Simulation summary

We ran r2SCAN meta-GGA on orthorhombic MgZnSeTe (I2$_{1}$2$_{1}$2$_{1}$, no. 24) (at 8 GPa) and found that its min. optical phonon freq. at Γ (imag. as negative) is 44.95 cm^-1.

When tetragonal YNbO4 (I41/a) (-1.5% uniaxial strain along [001]) is calculated with r2SCAN meta-GGA, the min. optical phonon freq. at Γ (imag. as negative) is 114.5 cm^-1, the average ε$_{∞}$ is 4.454, the zero-frequency electronic refractive index (directional average) is 2.110 and the birefringence (n$_{e}$ − n$_{o}$) is -0.070.

We ran DFT (PBEsol) on hexagonal TiNbGe (titanium niobium germanide) (P$\bar{6}$2m, no. 189) and found that its min. optical phonon freq. at Γ (imag. as negative) is 122.2 cm^-1.

We ran DFT (PBEsol) on rhombohedral SrBi$_{2}$Sc$_{2}$O$_{7}$ (strontium bismuth scandium oxide) (R32, no. 155) and found that its min. optical phonon freq. at Γ (imag. as negative) is -45.50 cm^-1, its average ε$_{∞}$ is 3.876, its zero-frequency electronic refractive index (directional average) is 1.969 and its birefringence (n$_{e}$ − n$_{o}$) is -0.145.

When orthorhombic intermetallic CrCo$_{5}$ (Cmmm, no. 65) is calculated with PET-OMat-S (machine-learned potential), the min. optical phonon freq. at Γ (imag. as negative) is 174.8 cm^-1.

We ran DFT (PBEsol) on AlSiCN (P3m1) (at 4 GPa) and found that its min. optical phonon freq. at Γ (imag. as negative) is 241.8 cm^-1, its average κ$_{L}$ at 300 K is 321.4 W/(m·K), its lattice contribution to the thermal conductivity normal to the c axis at 300 K is 358.5 W/(m·K), its c-axis lattice thermal conductivity at 300 K is 247.1 W/(m·K) and its average lattice thermal conductivity of the isotopically pure crystal at 300 K is 332.4 W/(m·K).

When hexagonal TiPdGe (titanium palladium germanide) (P$\bar{6}$2m, no. 189) (+2.4% biaxial strain in the (0001) plane) is calculated with DFT (PBEsol), the min. optical phonon freq. at Γ (imag. as negative) is 77.91 cm^-1.

We ran HSE06 hybrid DFT on In2Al5Sb4As3 (R3m) and found that its min. optical phonon freq. at Γ (imag. as negative) is 28.90 cm^-1.

When trigonal BaMgCu$_{2}$V$_{2}$O$_{8}$ (P$\bar{3}$, no. 147) is calculated with HSE06 hybrid DFT, the min. optical phonon freq. at Γ (imag. as negative) is 62.10 cm^-1.

When monoclinic ZrW$_{2}$SSe$_{5}$ (Cm, no. 8) is calculated with GFN1-xTB (tight binding), the min. optical phonon freq. at Γ (imag. as negative) is 73.64 cm^-1.

When orthorhombic Hg$_{2}$ZnSeTe$_{2}$ (Imm2, no. 44) is calculated with r2SCAN meta-GGA, the min. optical phonon freq. at Γ (imag. as negative) is 14.61 cm^-1.

When rhombohedral ZnIn2S4 (R3m) is calculated with PET-OMAD-S+D3(BJ) (machine-learned potential), the min. optical phonon freq. at Γ (imag. as negative) is 31.92 cm^-1.